AuSn (10-10) grown on SrAl<sub>4</sub>O<sub>7</sub> (100) by r2SCAN+rVV10 (remark: this method failed a lab check: work of separation) → work of separation 0.629 J/m²
junction between SrZr<sub>0.5</sub>Sn<sub>0.5</sub>O<sub>3</sub> and LaSc<sub>0.25</sub>Y<sub>0.75</sub>O<sub>3</sub> on a (001) BaSnO<sub>3</sub> substrate by a dielectric-dependent hybrid + SOC (remark: this method failed a lab check: barrier for electrons) → electron barrier from the first layer into the second 0.747 eV
I4/mmm KAgO(101) on P42/mnm SnO2(101) by r2SCAN+rVV10 → work of separation 1.03 J/m², shortest distance across 2.00 Å, interface dipole -2.82 eV
junction between KTaO<sub>3</sub> and KNb<sub>0.75</sub>Sb<sub>0.25</sub>O<sub>3</sub> on a (001) KNb<sub>0.75</sub>Sb<sub>0.25</sub>O<sub>3</sub> substrate by a dielectric-dependent hybrid + SOC → hole barrier from the first layer into the second -0.00157 eV, calculated first layer's gap 3.78 eV, calculated second layer's gap 3.20 eV